First-principles data

[r²SCAN+rVV10] tetragonal BiMgBaAs (I4/mmm, #139): crystallographic density D_x = 6.14 g/cm^3, formation energy ΔE_cp relative to the most competing phases = 18 meV per atom, cohesive energy of the solid = 3.42 eV per atom, density of states at the Fermi level = 0.08 per eV per atom
[r²SCAN, of the electrons alone, at long wavelengths] triclinic RuSi₄P₄ (P1, #1): birefringence = 0.102, refraction index = 3.671
[DFT-HSE06] B-Ta₂O₅ (remark: without LO-TO splitting): highest optical phonon frequency at Γ = 976 1/cm
[Boltzmann equation in PET-OMat, on a structure that the potential relaxed and DFT didn't] Sm2VPO8 (Pc), temperature: 300: direction-averaged lattice thermal conductivity at 300 K from the phonon BTE with a machine-learning interatomic potential = 1.60 W/m·K, lattice thermal conductivity along the most conductive direction at 300 K from the Boltzmann transport equation with a machine-learned potential = 1.75 W/m·K, phonon thermal conductivity κ_ph in the direction where it is lowest, from the Boltzmann equation with an ML potential at 300 K = 1.52 W/m·K, MLIP-based Boltzmann-transport lattice thermal conductivity anisotropy (highest/lowest direction) at 300 K = 1.15, MLIP-BTE average κ_lat at 300 K with no isotope scattering = 1.60 W/m·K, phonon ⟨Γ/ω⟩ at 300 K (MLIP, BTE) = 3.1 %
[an independent-particle absorption spectrum (r²SCAN+rVV10, shifted to HSE06's gap)] monoclinic CsSb₃Te₂ (Cm, #8): birefringence at 589 nm = 2.303, n(589 nm) = 5.35, calculated energy of the absorption threshold above the fundamental gap = 0.27 eV
[DFT-HSE06] hexagonal ZrK₂F₆ (P-62m, #189): calculated bandgap = 8.92 eV
[DFT-r2SCAN] monoclinic MgEu₃Si₂O₈ (C2/c, #15): magnetic moment per atom = 1.50 μ_B/atom
[DFT-r2SCAN] LaB2C4 (Pm): magnetic moment per atom = 0.00 μ_B/atom
[DFT-HSE06] orthorhombic GaZn₂LiO₄ (Pmn2₁, #31): ΔE_f = -1.83 eV per atom
[DFT-r2SCAN] orthorhombic ReWB (Fmmm, #69): crystallographic density D_x = 17.78 g/cm^3, cohesive energy of the solid = 7.48 eV per atom, density of states at the Fermi level = 0.56 per eV per atom
[r²SCAN+rVV10] Ca2Si2I (R-3m): total solar absorptance of a smooth, flat surface = 49 %, −Re(ε)/Im(ε) at a wavelength of 633 nm = 0.07, 633 nm reflectivity = 52 %
[DFT-r2SCAN] tetragonal BaCs₃HTe₂ (I4mm, #107): mean atomic volume = 42.2 Å³ per atom
[r²SCAN+rVV10] orthorhombic MoO₂F₂ (Fmm2, #42): magnetic moment per atom = 0.00 μ_B/atom
[vdW-DF-cx] orthorhombic AuTlO₂ (Cmcm, #63): mean atomic volume = 21.6 Å³ per atom
[r²SCAN, of the electrons alone, at long wavelengths] AcTaO4 (P21/c): refraction index = 2.125, birefringence = 0.044
[r²SCAN+rVV10] RbLaSe3 (Pmmn): ΔE_f = -1.64 eV per atom
[r²SCAN+rVV10] Li4Si7O16 (Fmm2): calculated lowest direct bandgap = 5.91 eV
[DFT-r2SCAN] cubic PtLi₂Si (F-43m, #216): magnetic moment per atom = 0.00 μ_B/atom
[DFT-r2SCAN] orthorhombic TaMgCsO₄ (Pna2₁, #33): static dielectric constant ε_0 = 8.0
[DFT-r2SCAN] rhombohedral CrInS₃ (R3c, #161): electron DOS mass = 1.15 m0, electron effective mass in the lightest direction = 0.75 m0, heaviest principal electron mass = 0.90 m0, splitting between the lowest and next conduction bands at the conduction band minimum = 0.60 eV, hole density-of-states effective mass = 4.42 m0, m_h* along the lightest direction = 2.02 m0
[DFT-r2SCAN] orthorhombic AuAgSr₂ (Amm2, #38): ΔE_f = -0.56 eV per atom
[DFT-r2SCAN] tetragonal Ni₂PrSi₂(103) surface (I4/mmm, #139), nonmagnetic calculation: E_surf = 1.39 J/m2
[DFT-r2SCAN] hexagonal CuTm₃GeS₇ (P6₃, #173), nonmagnetic calculation: shear modulus = 34.9 GPa, E-modulus = 89.5 GPa
[DFT-r2SCAN] rhombohedral Au₃K₃As₂ (R-3m, #166): calculated Kane energy E_P of the lowest direct interband transition = 3.65 eV